## MFM-300(V(IV)) (C₁₆H₆O₁₀V₂)
r2SCAN+rVV10 results
effective density of states for holes at T = 300 K: 1.4e+20 per cm³
energy separation to the next valence band of the same spin: 0.25 eV
energy separation between the spin-up and spin-down valence-band maxima: 1.30 eV

## Ru2ZrAl (space group Fm-3m), 99Ru Mössbauer spectrum
r²SCAN results
isomeric shift of ruthenium referred to Ru metal: -0.32 mm/s
quadrupole coupling eQV_zz at the Ru site: 0.00 mm/s

## UNaSb₂S₆ (space group R3)
r2SCAN+rVV10 shifted to the HSE06 gap results
long-wavelength index of refraction: 2.81
optical permittivity ε_opt: 7.88
refractive index at 589 nm: 3.35
static electronic birefringence: 0.049
Δn at 589 nm: 0.193
photon energy hν at the 1 per micron onset of direct absorption: 2.12 eV

## titanium(IV) telluride (space group R-3m)
r2SCAN+rVV10 results
ħω_p (intraband, unscreened): 2.50 eV
lowest principal unscreened plasma frequency: 0.67 eV
lowest-energy plasmon: 5.98 eV
absorptance averaged over the solar spectrum in the opaque limit: 59 %
VLT (10 nm film): 52 %
hyperbolic window width: 0.12 eV

## AgY₆Si₂S₁₄ (space group P1)
r²SCAN results
m_e*: 13.00 m0

## nickel iridium germanide (NiIrGe₂) (space group Pmn2₁)
r²SCAN results
unscreened plasma frequency: 3.65 eV
v_F,rms: 6.81 ×10⁵ m/s
figure of merit ρ_0λ: 25.6 ×10⁻¹⁶ Ω m²
lowest free-carrier plasma energy: 2.46 eV
largest principal value of ω_p: 5.03 eV
resistivity–mean free path product along the best axis: 13.8 ×10⁻¹⁶ Ω m²

## Al₄As₂O₉ (space group Pbam)
r²SCAN results
per-atom electron population of the occupied Al(3p) states: 0.7
centre of gravity of the occupied Al 3p states with respect to the top of the valence band: -4.19 eV
per-atom electron population of the occupied As(4s) states: 1.4
centre of gravity of the occupied As 4s states with respect to the top of the valence band: -6.99 eV
per-atom electron population of the occupied As(4p) states: 1.7
centre of gravity of the occupied As 4p states with respect to the top of the valence band: -4.02 eV

## Rb2Tl2GeO4 (space group P21/m)
r2SCAN+rVV10 shifted to the HSE06 gap results
long-wavelength index of refraction: 2.16
optical permittivity ε_opt: 4.67
refractive index at 589 nm: 2.35
static electronic birefringence: 0.103
Δn at 589 nm: 0.170
photon energy hν at the 1 per micron onset of direct absorption: 2.74 eV

## yttrium copper zinc phosphide (YCuZnP₂) (space group P3m1)
r²SCAN results
average Bader charge of Y: 1.83 e
average Bader charge of Cu: 0.24 e
average Bader charge of Zn: 0.65 e
average Bader charge of P: -1.36 e

## Sc2NbRh5B2 (space group P4/mbm)
r²SCAN results
average interband dielectric loss factor ε″ over the 800–2500 nm band: 27

## ScZrSb2 (space group I41/amd)
r2SCAN+rVV10 results
volume-normalized absorption cross section of a small nanosphere in water (400–700 nm): 12 μm²/μm³
volume-normalized absorption cross section of a small nanosphere in water (700–1350 nm): 8.2 μm²/μm³

## La2LuSi2 (space group P4/mbm)
r²SCAN results
calculated E_g: 0.00 eV

## C29H29NO8S2 (space group P1)
r2SCAN+rVV10 results
E_f: -0.22 eV per atom

## Sr2TaMoO6 (space group I4/m)
r2SCAN+U results
average QTAIM atomic volume of Sr: 16.2 Å3
average QTAIM atomic volume of Ta: 8.8 Å3
average QTAIM atomic volume of Mo: 11.8 Å3
average QTAIM atomic volume of O: 13.1 Å3

## Y₂Ir₇ intermetallic (space group R-3m)
r²SCAN results
average QTAIM atomic volume of Y: 14.1 Å3
average QTAIM atomic volume of Ir: 18.4 Å3

## La6Ru2RhPt (space group R3)
r²SCAN results
CIELAB lightness: 77
a* (CIELAB colour): -2
CIE 1976 b* coordinate: 0.00
C* (CIELAB color): 2

## LaZn₃Ga intermetallic (space group I4mm)
r²SCAN results
elastic constant C11: 155 GPa
elastic constant C12: 25.4 GPa
elastic constant C13: 57.1 GPa
elastic constant C33: 118 GPa
elastic constant C44: 58.0 GPa
elastic constant C66: 41.9 GPa

## yttrium scandium telluride (Y₄ScTe₅) (space group I4/mmm)
r2SCAN+rVV10 results
hyperbolic window width: 0.26 eV
average interband dielectric loss factor ε″ over the 800–2500 nm band: 21

## HfLi₂Fr₂Po₄ (space group C222)
r2SCAN+rVV10 results
main component V_zz of the EFG tensor at Fr: -7.77 ×10²¹ V/m²
EFG asymmetry (Fr): 0.57
main component V_zz of the EFG tensor at Hf: 1.59 ×10²¹ V/m²
EFG asymmetry (Hf): 0.26
abs(C_Q) for Hf: 130 MHz
highest zero-field quadrupole resonance frequency of the Hf nuclei: 27.6 MHz

## K3GdI6 (space group C2)
r2SCAN+rVV10 results
main component V_zz of the EFG tensor at Gd: 1.53 ×10²¹ V/m²
EFG asymmetry (Gd): 0.99
abs(C_Q) for Gd: 47.0 MHz
highest zero-field quadrupole resonance frequency of the Gd nuclei: 27.1 MHz

## HfTaNb4 (space group C2/m)
r²SCAN results
average Bader charge of Hf: 0.71 e
average Bader charge of Ta: -0.21 e
average Bader charge of Nb: -0.12 e

## barium bismuth manganese oxide (Ba₃Bi₂MnO₉) (space group P-3m1)
r2SCAN+U results
remark: metallic, and in good metals electrons carry most of the heat
B/G: 1.75
longitudinal wave velocity: 5.44 km s⁻¹
transverse elastic wave velocity v_t: 3.10 km s⁻¹
mean sound speed: 3.45 km s⁻¹
Debye temperature θ_D: 417 K
amorphous limit of the lattice thermal conductivity: 1.1 W m⁻¹ K⁻¹

## Np(PO4)F2 (space group Pmmn)
r2SCAN+rVV10 results
E_f: -2.95 eV per atom

## sodium yttrium tin chloride (NaYSnCl₆) (space group P-31c)
HSE results
calculated E_g: 4.12 eV